{"formula": "SiO2(101) (α-cristobalite) with a surface hydroxyl density of 4.9 nm⁻² in the form of single silanols", "case": "etch step (*O)3SiF + HCl(g) → (*O)2SiClF + *OH (HCl breaking the Si-O back bond), cell area 1.63 nm²", "xc": "r2SCAN+rVV10", "Bader charge on the reacting Si atom in the transition state [e]": 3.32, "Bader charge on the reacting O atom in the transition state [e]": -1.55, "Bader charge on the reacting Cl atom in the transition state [e]": -0.73, "Bader charge on the reacting H atom in the transition state [e]": 0.64}